AgScTe2 in P3m1 was studied in HSE06+D3, where its average volume per atom equals 27.6 Å^3/atom.
MgPdSn in F-43m, no. 216 was studied in r2SCAN, from the optical spectrum, where its conduction-electron plasma energy equals 7.57 eV.
Within PET-OMAD, Reuss's bound at 300 K (on a structure that the potential relaxed and DFT didn't), Na2CdSnSe4 in P2/m, no. 10 is found to have a Reuss-averaged bulk modulus BR at 300 K (ML potential) of 35 GPa.
Within r2SCAN, CaPt2Ga7 in I4/mmm is found to have an E_form of -0.54 eV per atom.
Within an independent-particle absorption spectrum (r2SCAN+rVV10, shifted to HSE06's gap), In2TeCl6 in Fm-3m, no. 225 (gap: HSE06, wavelength: 589, thickness: 500) is found to have a calculated offset of the absorption edge above Eg of 0.18 eV, a spread of the absorption onset energy E_onset between polarisations of 0.00 eV, an α(589 nm) of 0.00 per μm, a theoretical maximum solar cell efficiency for a film 500 nm thick of 2.2 % and a constringence of 11.0.
NiF3 in R-3, no. 148 was studied in r2SCAN, where its maximum local magnetic moment equals 1.57 μ_B, its μ_0M_s equals 0.27 T and its E(lowest non-FM order) − E(FM) equals 12 meV per magnetic atom.
Within r2SCAN, Na3TlF6 in P-31c, no. 163 is found to have a crystallographic density Dx of 4.27 g/cm^3, a formation energy with respect to competing phases of 37 meV per atom and a crystal binding energy relative to isolated atoms of 3.64 eV per atom.
Within PBE, from the Fermi surface, Ti3IrN in I4/mcm, no. 140 is found to have a ⟨ħω_p⟩ of 3.42 eV.
Within r2SCAN, Sc3CS2 in P-3m1 is found to have a ρ(300 K) for 8 nm × 8 nm wire from r2SCAN of 43.0 μΩ·cm and a phonon-limited mass resistivity at 300 K of 82.7 μΩ cm g/cm³.
ZrNCl in R-3m, no. 166 was studied in r2SCAN+rVV10, where its m*_DOS,e equals 2.94 m_0, its m*e along the lightest axis equals 0.54 m_0, its CB to CB+1 separation ΔE at the CBM k-point equals 1.14 eV, its hole DOS mass equals 1.04 m_0, its lowest hole effective mass in any crystal direction equals 1.00 m_0 and its hole effective mass in the heaviest direction equals 1.17 m_0.
Within PBEsol, Ac2Cu2I in P-6m2 is found to have a coherence length ξ of the defect-free superconductor of 3155 nm, a λ⟨ω²⟩ of 41 meV², a clean-limit London penetration depth of 73 nm and an ω_log of 7.1 meV.
Within r2SCAN, from the optical spectrum, Ba8Pd3 in R-3 is found to have a conduction-electron plasma energy of 1.17 eV.
LiAlMo2O8 in P-3m1, no. 164 was studied in r2SCAN, where its magnetic moment per atom equals 0.00 μB/atom.
Na3Pd4P in P4/mmm was studied in r2SCAN, where its magnetic moment per atom equals 0.00 μB/atom.
Within G₀W₀@r2SCAN (with r2SCAN's spin-orbit coupling added), PbHfBr6 in R-3, no. 148 is found to have a calculated spin-orbit-corrected G0W0 minimum direct gap of 4.13 eV and a calculated difference between the direct and fundamental band gaps (G0W0+SOC) of 0.28 eV.
InVO4-V was studied in r2SCAN, where its hole effective mass in the heaviest direction equals 5.99 m_0, its VB1–VB2 splitting at the VBM equals 0.67 eV, its minimum CB to CB+1 separation ΔE_min around the CBM equals 0.51 eV, its minimum energy spacing between the highest and second-highest valence bands near the band edge equals 0.29 eV, its energy separation between the CBM and the opposite-spin conduction band edge equals 0.00 eV and its energy separation between the VBM and the opposite-spin valence band edge equals 0.00 eV.
Within HSE06, Pb2LuSbO6 in R3, no. 146 is found to have a calculated smallest direct band-gap energy Eg,dir of 4.13 eV.
BaBeCl4 in I41/a, no. 88 was studied in r2SCAN, where its crystallographic density Dx equals 3.11 g/cm^3, its formation energy with respect to competing phases equals 30 meV per atom and its crystal binding energy relative to isolated atoms equals 4.12 eV per atom.
Within self-consistent phonons (a learned potential corrected by r2SCAN, on DFT's structure as the potential relaxed it when warm), Na2MgF4 in I4/mmm (temperature: 300) is found to have a σ^A (300 K, SCPH, r2SCAN-corrected MLIP, no zero-point motion) of 0.67.
alpha-HfNBr was studied in r2SCAN+D4, where its electron effective mass m* equals 0.52 m_0.
Within r2SCAN, LuYMg2Hg4 in P4/mmm, no. 123 is found to have a phonon-limited resistivity at 300 K along the most conductive direction (r2SCAN) of 10.00 μΩ·cm, a ratio of the largest to the smallest principal resistivity calculated with r2SCAN of 1.25, a ρph(77 K) from Ziman's formula with r2SCAN of 2.27 μΩ·cm, a temperature coefficient of the phonon-limited resistivity at 300 K in r2SCAN of 0.34 % per K, a τ_Drude (300 K, r2SCAN) of 13.2 fs and an intraband plasma energy at the r2SCAN level of 5.89 eV.
Within r2SCAN+rVV10, PtSnF6 in R-3, no. 148 is found to have an average volume per atom of 14.9 Å^3/atom.
Within PBEsol, at 300 K with vibrations, SmTm in Fd-3m is found to have a PBEsol volume at 300 K including vibrational effects of 30.15 Å^3/atom.
Within r2SCAN, MnCr2Se4 in C2/m, no. 12 is found to have a crystallographic density Dx of 5.38 g/cm^3, a formation energy with respect to competing phases of 37 meV per atom and a crystal binding energy relative to isolated atoms of 3.77 eV per atom.